monoclinic BiSbSeTe₂ (space group P2/m, no. 10) was studied in PBE+D3 (remark: doubtful: it includes the strain energy of another functional's geometry), where its enthalpy of formation equals -0.25 eV/atom.
A sheet of BaBiS2F was studied in HSE06@PBE, where its theoretical VBM–CBM gap equals 1.43 eV.
rhombohedral Al₈C₄SO₃ (space group R3m, no. 160) was studied in MACE-MPA-0 (machine-learned potential) (remark: doubtful: it relaxed to a cell whose proportions differ from the given one's by over 8%), where its elastic Debye temperature θD equals 526.9 K.
An In substitutional on Si in tetragonal WSi₂ (space group I4/mmm, no. 139) (1 out of 18) was studied in DFT (LDA) (remark: doubtful), where its DOS near EF (about ±0.4 eV) equals 0.183 states/eV per atom.
Within PBE+D3(BJ), a 2D slab of monoclinic WMoS₂Te₂ (space group Cm, no. 8) (thickness 1 layer) is found to have an enthalpy of formation of -0.39 eV/atom.
Within DFT-r2SCAN, a neutral Ru-on-Cu antisite defect in tetragonal RuCuAl₂ (space group P4/mmm, no. 123) (32-atom host supercell) is found to have a DOS near EF (about ±0.4 eV) of 0.262 states/eV per atom.
A neutral missing Ca atom in hexagonal CaLaSn (space group P6₃/mmc, no. 194) (36-atom supercell, referenced to the pure elements) was studied in PET-OMat-S (machine-learned potential), where its ΔEf equals 0.97 eV.
A 2D slab of monoclinic TaMoAs₂I₂ (space group Cm, no. 8) (thickness 1 layer) was studied in PBE+D3(BJ) (remark: doubtful), where its DOS near EF (about ±0.2 eV) equals 0.390 states/eV per atom.
a hexagonal CaNi₂Si(101̄0) slab (space group P6₃/mmc, no. 194) (10.3 Å thick film) was studied in DFT-PBE, where its work function equals 3.62 eV.
An As substitutional on Te (site 2 of 4) in trigonal Pt₄SSe₃Te₄ (space group P3m1, no. 156) (with 25% arsenic) was studied in DFT-r2SCAN, where its DOS near EF (about ±0.4 eV) equals 0.322 states/eV per atom.
The (0001) surface of β-Ge3N4 (space group P63/m) (6.2 Å film) was studied in DFT-r2SCAN (remark: doubtful: it includes the strain energy of another functional's geometry), where its specific surface energy equals 2.19 J/m^2.
trigonal In₂GaAlN₄ (space group P3m1, no. 156) was studied in DFT-PBE, where its a equals 3.366 angstrom, its c lattice constant equals 11.06 angstrom, its density equals 5.851 g/cm3, its average nearest-neighbor distance equals 1.992 angstrom and its smallest interatomic separation equals 1.877 angstrom.
a cubic Li₂LuIn(110) slab (space group Fm3̄m, no. 225) (7.2 Å thick film) was studied in DFT-PBE, where its theoretical VBM–CBM gap equals 0.00 eV.
Within DFT (LDA), ScGaN2 (space group P4/mmm) (remark: doubtful: it includes the strain energy of another functional's geometry) is found to have a mixing energy relative to ScN and GaN in the Fm3̄m structure of 96.50 meV per atom.
Within DFT-r2SCAN, a Ta substitutional on W (site 1 of 2) in tetragonal TiW₄Ru₅ (space group P4/mmm, no. 123) (with 25% tantalum) is found to have a DOS near EF (about ±0.4 eV) of 0.848 states/eV per atom.
Within rVV10, a 2D slab of orthorhombic SnMgO₂ (space group Aem2, no. 39) (layer count 3) is found to have an E_vac − E_CBM of 3.81 eV.
monoclinic Si₈Ge₇C (space group Pm, no. 6) was studied in PET-MAD-S 1.6 (machine-learned potential), where its atomic volume equals 19.9 Å3/atom.
tetragonal TlAlF₄ (space group P4/mmm, no. 123) was studied in GW (G0W0@PBEsol), where its theoretical VBM–CBM gap equals 6.85 eV.
Within DFT-PBE, a Sb substitutional on Ti in orthorhombic HfTiO₄ (space group Pmn2₁, no. 31) (1 out of 4) (remark: doubtful: it includes the strain energy of another functional's geometry) is found to have a ΔE_sub of 6.27 eV.
Within PBE+D3(BJ), a 2D slab of monoclinic BiSbTe₃ (space group P2₁/m, no. 11) (layer count 2) is found to have a hole effective mass (harmonic mean over directions) of 0.201 m0.
Within HSE06@PBE, a neutral S vacancy in a sheet of WSTe (36-atom cell) (remark: doubtful) is found to have an E_vac − E_VBM of 4.36 eV.
an orthorhombic HfSnO₄(100) slab (space group Cmmm, no. 65) (6.7 Å thick film) was studied in DFT (LDA), where its theoretical VBM–CBM gap equals 1.79 eV.
Within PET-OMAD-S (machine-learned potential), trigonal TiVRuC (space group P3̄m1, no. 164) is found to have a second-order elastic constant C44 of 34.99 GPa.
a tetragonal RuRhAl₂(110) slab (space group P4/mmm, no. 123) (4.2 Å thick film) was studied in DFT-PBE (remark: doubtful: it includes the strain energy of another functional's geometry), where its specific surface energy equals 2.24 J/m^2.